Formula	Symmetry	System	lab value	Functional	Remark	Result
Al2Bi2O3Sr3	No. 143	-	-	r2SCANh	-	theoretical bandgap 1.56 eV
AlCo2Mo	No. 225	-	-	r2SCAN	-	theoretical density 7.95 g cm⁻³; decomposition energy (negative if stable) 42 meV/atom; atomization energy per atom 4.90 eV atom⁻¹; total DOS at the Fermi energy 0.63 per eV per atom
Ge3Lu2Y2	No. 199	-	-	r2SCAN	-	heat of formation -0.96 eV atom⁻¹
O13Si3SrY4	No. 174	-	-	r2SCAN	-	G 62 GPa; E 162 GPa
YCuTe2	R3m	-	-	HSE06+D3	-	heat of formation -1.07 eV atom⁻¹
fresnoite-type barium titanium germanate	No. 100	-	density 4.89 g/cm³ (fresnoite type, powder, X-ray)	r2SCAN	-	theoretical density 4.79 g cm⁻³; decomposition energy (negative if stable) 11 meV/atom; atomization energy per atom 5.68 eV atom⁻¹
LaO6SrTaZn	No. 7	-	-	HSE06	-	theoretical bandgap 5.67 eV
Bi2NiSr5(100) surface	No. 55	-	-	RPBE	relaxed again to a volume 9% larger than its try's	energy of nitrogen adsorption with the revised Perdew–Burke–Ernzerhof (RPBE) functional -1.13 eV
Al4Bi4Ca7O7	No. 15	-	-	r2SCAN	-	theoretical bandgap 1.65 eV
CuNi3Te4	C2/m	(10-1) surface, no spin	-	r2SCAN+rVV10	-	vacuum work function 4.73 eV
La4Ni7Ru5Sr2	No. 12	-	-	r2SCAN	-	net magnetic moment μ 0.00 Bohr magnetons per atom
Li7AgGa8Te16	P-4	-	-	r2SCAN	-	theoretical density 4.75 g cm⁻³; decomposition energy (negative if stable) 0 meV/atom; atomization energy per atom 2.97 eV atom⁻¹
CuIr2KS4	No. 164	-	-	HSE06	-	theoretical minimum direct energy gap 2.46 eV; theoretical Eg (with SOC) 2.22 eV; theoretical density 6.64 g cm⁻³; decomposition energy (negative if stable) 11 meV/atom
Ac3BiC(102) surface	No. 62	-	-	r2SCAN	-	surface energy γ 0.61 J/m^2
BN (boron nitride)	No. 160	-	-	r2SCAN+rVV10, without spin-orbit coupling, over all directions	-	CBM effective mass 0.51 m0
Cd4CsPt4	No. 123	-	-	r2SCAN	-	heat of formation -0.25 eV atom⁻¹
Pb3SSe2	No. 63	-	-	HSE06 with spin-orbit coupling	-	theoretical bandgap 1.03 eV
GeHfRu2	No. 225	-	-	HSE06	-	theoretical minimum direct energy gap 0.58 eV; theoretical Eg (with SOC) 0.49 eV
B2Pd5(100) surface	No. 15	-	-	r2SCAN	on (100), C next to Pd, O to B	dissociation barrier of adsorbed CO2 (r2SCAN) 0.15 eV
CFe2ScSi	No. 63	-	-	r2SCAN	-	G 77 GPa; E 198 GPa
F15NaTa2Zn2	No. 167	-	-	r2SCAN	-	G 13 GPa; E 29 GPa
CaCoSi	No. 129	-	-	r2SCAN	-	G 46 GPa; E 112 GPa
TlAgCd2Se4	I-42m	-	-	HSE06	-	theoretical minimum direct energy gap 0.66 eV; theoretical Eg (with SOC) 0.56 eV
As5Ni6Te3	No. 164	-	-	r2SCAN	-	bulk modulus B 45 GPa
Ga4PdRh2	No. 123	-	-	BEEF-vdW	-	heat of formation -0.52 eV atom⁻¹
As4GaK4LiMg2	No. 121	-	-	HSE06	-	theoretical bandgap 1.90 eV
C2HfTa	No. 194	-	Ta0.5Hf0.5C (alloy, rock salt, Fm-3m): density 13.6 g/cm³ (X-ray diffraction)	r2SCAN	-	theoretical density 13.58 g cm⁻³; decomposition energy (negative if stable) 81 meV/atom; atomization energy per atom 8.24 eV atom⁻¹; total DOS at the Fermi energy 0.53 per eV per atom
Tb2Se3 (terbium(III) selenide)	No. 70	-	-	r2SCAN+rVV10	-	heat of formation -2.19 eV atom⁻¹
As2Ge3Te6	No. 8	-	-	rev-vdW-DF2	-	E_exfol 30.9 meV Å⁻²
Ge2MoN4	No. 74	-	-	r2SCAN	-	heat of formation -0.06 eV atom⁻¹
Au2Si2Sm	No. 139	-	-	r2SCAN	-	bulk modulus B 125 GPa
ErNb4Se8	P63/mmc	-	-	r2SCAN+rVV10	-	bulk modulus B 69 GPa